Compound; Symmetry; Method; Remark; Heat of formation [eV per atom]
orthorhombic ordered Na0.5Li0.5TaSe3; Cmmm; DFT (r2SCAN); -; -0.82
trigonal HfNb3Mo2C3; P3m1; PET-OMat-S (machine-learned potential); -; -0.42
orthorhombic Nb3WO8; Cmmm; rSCAN; doubtful: it includes the strain energy of another functional's geometry; -2.59
Be2NiZnAl2; Pm; PET-OMat-S (machine-learned potential); -; -0.01
orthorhombic ordered Ba0.5Sr0.5TiO3; Amm2; DFT (r2SCAN); doubtful: it includes the strain energy of another functional's geometry; -3.47
rhombohedral ordered In0.5Ga0.5P0.75As0.25; R3m; SevenNet-0 (machine-learned potential); -; -0.28
tetragonal BaPbNb2O6; P4/mmm; SevenNet-l3i5 (machine-learned potential); -; -2.34
W3NbSSe7; P3m1; PBE+D3(BJ); -; -0.66